First-principles data

[r2SCAN] ZrGa8C7 [R-3m]: density = 6.16 g/cc, energy relative to competing phases = 389 meV per atom, E_coh = 4.85 eV/atom, D(EF) = 0.05 per eV per atom
[r2SCAN] triclinic Ba₄ZrN₄ (barium zirconium nitride) [P-1]: cell volume per atom = 22.6 Å³ per atom
[r2SCAN] double perovskite Ba₂ZnOsO₆: E_form = -2.15 eV/atom
[r2SCAN] monoclinic C4 O3 Zr8 [C2/m], interstitial Al atom (remark: with one O atom pushed out of its site, with the framework broken): binding energy of an extra aluminum atom to the host lattice = -3.30 eV